Simulation summary

1. tetragonal Tl<sub>2</sub>MgSiS<sub>4</sub> [I-42m, No. 121], at the lattice parameters of K<sub>2</sub>MgSiS<sub>4</sub>: DFT-PBEsol lowest zone-center optical phonon frequency (negative if imaginary) 21.67 cm-1
2. monoclinic KRbAuBr<sub>3</sub>F [Pm, No. 6]: DFT-r2SCAN lowest zone-center optical phonon frequency (negative if imaginary) 45.70 cm-1
3. orthorhombic KLi<sub>2</sub>Sb [Pmmn, No. 59]: PET-OMAD-S+D3(BJ) (machine-learned potential) lowest zone-center optical phonon frequency (negative if imaginary) 83.08 cm-1
4. orthorhombic Ca<sub>2</sub>Ta<sub>2</sub>O<sub>7</sub> [Cmcm, No. 63], at a pressure of 20 GPa: DFT-PBEsol lowest zone-center optical phonon frequency (negative if imaginary) -208.5 cm-1, mean high-frequency relative permittivity 4.674, zero-frequency electronic refractive index (directional average) 2.162
5. cubic HfPtNiZn [F-43m, No. 216]: DFT (LDA) lowest zone-center optical phonon frequency (negative if imaginary) 113.0 cm-1
6. hexagonal MgAuAs [P6<sub>3</sub>mc, No. 186]: PET-MAD-S 1.6 (machine-learned potential) lowest zone-center optical phonon frequency (negative if imaginary) 51.12 cm-1
7. InGa3AsBi3 [Amm2], on the lattice of InAl3AsBi3: DFT-r2SCAN lowest zone-center optical phonon frequency (negative if imaginary) 30.89 cm-1
8. In3AlAs2Bi2 [P3m1]: DFT-r2SCAN lowest zone-center optical phonon frequency (negative if imaginary) 18.65 cm-1
9. NiPdZn2As2 [P-4m2], -1.5% uniaxial strain along [100]: DFT-r2SCAN lowest zone-center optical phonon frequency (negative if imaginary) 66.55 cm-1
10. tetragonal GaAl<sub>2</sub>BN<sub>4</sub> [I-42m, No. 121], (001)-plane biaxial strain: -3%: DFT-r2SCAN lowest zone-center optical phonon frequency (negative if imaginary) 272.9 cm-1, isotropic average of the lattice thermal conductivity tensor at 300 K 103.5 W/m·K, lattice thermal conductivity perpendicular to the c axis at 300 K 110.4 W/m·K, c-axis lattice thermal conductivity at 300 K 89.77 W/m·K, average lattice thermal conductivity of the isotopically pure crystal at 300 K 109.7 W/m·K
11. trigonal Nb<sub>2</sub>Ru [P-3m1, No. 164], at the lattice parameters of Hf<sub>2</sub>Ru: DFT-r2SCAN lowest zone-center optical phonon frequency (negative if imaginary) 122.2 cm-1
12. cubic MgTiIrRh [F-43m, No. 216]: SevenNet-l3i5 (machine-learned potential) lowest zone-center optical phonon frequency (negative if imaginary) 24.58 cm-1
13. Pb2Ge2STe3 [R3m]: PET-OMat-S (machine-learned potential) lowest zone-center optical phonon frequency (negative if imaginary) 28.89 cm-1
14. monoclinic BAl<sub>2</sub>N<sub>3</sub> [Cc, No. 9], (100)-plane biaxial strain: +2%: DFT-r2SCAN lowest zone-center optical phonon frequency (negative if imaginary) 257.7 cm-1, mean high-frequency relative permittivity 4.534, zero-frequency electronic refractive index (directional average) 2.129
15. tetragonal NaAg<sub>4</sub>Br<sub>5</sub> [I4/mmm, No. 139], (001)-plane biaxial strain: -1.6%: DFT-PBEsol lowest zone-center optical phonon frequency (negative if imaginary) 19.36 cm-1
16. rhombohedral PtNi<sub>3</sub>O<sub>6</sub> [R3, No. 146], (0001)-plane biaxial strain: +2%: MACE-MPA-0 (machine-learned potential) lowest zone-center optical phonon frequency (negative if imaginary) 152.1 cm-1
17. Y4NbV3Si4 [I-42m], on the lattice of Sc4NbV3Si4: DFT-PBEsol lowest zone-center optical phonon frequency (negative if imaginary) 122.7 cm-1
18. orthorhombic ordered Ba<sub>0.5</sub>Sr<sub>0.5</sub>PtGe<sub>3</sub> [Amm2, No. 38], under uniaxial strain of -0.5% in the [001] direction: DFT-PBEsol lowest zone-center optical phonon frequency (negative if imaginary) 81.95 cm-1
19. rhombohedral Bi, (11-20)-plane biaxial strain: +1.6%: DFT-HSE06 lowest zone-center optical phonon frequency (negative if imaginary) 91.94 cm-1
20. tetragonal Hg<sub>2</sub>GeTe<sub>4</sub> [I-4, No. 82], +2.25% [001]/[100] shear strain: DFT-r2SCAN lowest zone-center optical phonon frequency (negative if imaginary) 32.23 cm-1
21. trigonal MgZn<sub>5</sub>S<sub>4</sub>Se<sub>2</sub> [P3m1, No. 156], (0001)-plane biaxial strain: -2%: DFT-PBEsol lowest zone-center optical phonon frequency (negative if imaginary) 32.62 cm-1, mean high-frequency relative permittivity 6.114, zero-frequency electronic refractive index (directional average) 2.473, birefringence (n<sub>e</sub> − n<sub>o</sub>) 0.023
22. LaRhAs [I41md], -1.5% biaxial strain in the (001) plane: DFT-HSE06 lowest zone-center optical phonon frequency (negative if imaginary) 70.64 cm-1
23. scheelite-type ZrGeO<sub>4</sub>, (100)-plane biaxial strain: -0.8%: rigid-ion Morse (force field) lowest zone-center optical phonon frequency (negative if imaginary) 169.8 cm-1
24. La2Ga2AlAs5 [I-4m2], on the lattice of In2Ga2AlAs5: DFT-r2SCAN lowest zone-center optical phonon frequency (negative if imaginary) -62.22 cm-1